First-principles data

A native S interstitial in monoclinic Cu10Te4S13 (#8) (optimal growth conditions for forming the defect) was studied in r2SCAN with HSE06 band edges, where its formation energy in the +2 charge state with the Fermi level at the valence band maximum equals 1.03 eV, its formation energy in the +1 charge state with the Fermi level at the valence band maximum equals 1.07 eV and its formation energy in the -2 charge state with the Fermi level at the valence band maximum equals 3.80 eV. Within r2SCAN with HSE06 band edges, an interstitial H atom in hexagonal Al3BC3 (#185) (optimal growth conditions for forming the defect) (remark: further charges may be stable) is found to have a formation energy in the +1 charge state with the Fermi level at the valence band maximum of 0.41 eV, a formation energy in the -1 charge state with the Fermi level at the valence band maximum of 3.21 eV, a formation energy in the -2 charge state with the Fermi level at the valence band maximum of 6.26 eV and a formation energy in the -3 charge state with the Fermi level at the valence band maximum of 8.98 eV.